Simulation summary

| Crystal | System | Theory | Remark | Result |
|---|---|---|---|---|
| a-Ga-Zn-O (cation ratio Ga:Zn = 1:2) | Ga atom (with a share of the trapped electrons; neighbours O at 1.89, 1.94 and 1.97 Å; nearest metal Zn at 2.36 Å; 2.51 Å from the defect) at interstitial H (charge -1; as a hydroxyl; nearest metals Ga at 2.3 Å, Ga at 2.5 Å, Ga at 2.6 Å, Zn at 3.1 Å and Zn at 3.1 Å) | HSE06 on r²SCAN geometries | such values missed their lab check; a learned potential made the glass; metals trap two of the electrons, and in HSE06 such forms are almost never as stable as charge +1 | quadrupole coupling C_Q of ⁷¹Ga -26.8 MHz; field-gradient asymmetry η 0.32 |
| α-cristobalite SiO$_2$(101) with 4.9 ≡Si-OH per nm² (one OH per surface Si bearing it) | etch step (*O)2Si(OH)2 + H3PO4(g) → (*O)Si(OH)2(OPO(OH)2) + *OH (H3PO4 breaking the Si-O back bond; once the site has reacted with 1 H2O), 1.63 nm² slab cell | rev-vdW-DF2//r²SCAN+rVV10 | r2SCAN+rVV10 missed its lab check on barriers; a higher saddle may lie on the way; the saddle may be that of another motion | activation barrier (from the adsorbed state) 1.29 eV; transition-state energy (relative to the separated reactants) -0.15 eV; reverse barrier 0.60 eV |
| isolated slab with 2 metal-atom layers built from bulk P21/c ZrO$_2$ in the (001) orientation | no adsorbates | r²SCAN+rVV10 | not checked against measurements; it may have no barrier to the lower form; only metastable; the k-mesh can miss a band edge | electron affinity (from the bulk band edge, mean of both faces) 3.08 eV |
| bare (111)-oriented gold surface | ordered monolayer of the thiol C8H18S (R-SH → RS* + ½ H2, R = octyl) | optB88-vdW on rev-vdW-DF2 geometries | not checked against measurements; without the metal adatoms that real thiolates bind; without the herringbone reconstruction; a small difference, which magnifies errors | reaction energy per added molecule (on going from 3.92 to 4.58 per nm², negative if favourable) -1.6 eV; reaction energy per added molecule (on going from 4.58 to 5.49 per nm², negative if favourable) -0.4 eV |